Formula & Symmetry & Case & Method & Substitutional energy [eV] \\
\hline
SnTiZr & No. 129 & point defect $\mathrm{Na_{Zr}}$, site fraction 1/8 & HSE & 2.05 \\